First-principles data

At the RPBE on r2SCAN geometries level, In solute in Zr (space group P6<sub>3</sub>/mmc) (remark: the same calculation in r2SCAN missed its lab check on differences between solutes) shows an equilibrium vacancy-mechanism diffusion activation energy Q, measured from its lowest-energy site of 2.73 eV.
At the r²SCAN level, Cd solute in Hf (space group P6<sub>3</sub>/mmc) (remark: this method missed its lab check on differences between solutes) shows an equilibrium vacancy-mechanism diffusion activation energy Q, measured from its lowest-energy site of 3.47 eV.
At the PBEsol on r2SCAN geometries level, Cu solute in Ag (space group Fm-3m) (remark: the same calculation in r2SCAN missed its lab check on differences between solutes) shows an equilibrium vacancy-mechanism diffusion activation energy Q, measured from its lowest-energy site of 1.69 eV.
According to optB86b-vdW on r2SCAN geometries, Be solute in Ta (space group Im-3m) (remark: the same calculation in r2SCAN missed its lab check on differences between solutes) has an equilibrium vacancy-mechanism diffusion activation energy Q, measured from its lowest-energy site of 3.61 eV.
According to PBEsol on r2SCAN geometries, dissolved Cr in Os (space group P63/mmc) (remark: the same calculation in r2SCAN missed its lab check on differences between solutes) has an equilibrium vacancy-mechanism diffusion activation energy Q, measured from its lowest-energy site of 6.57 eV.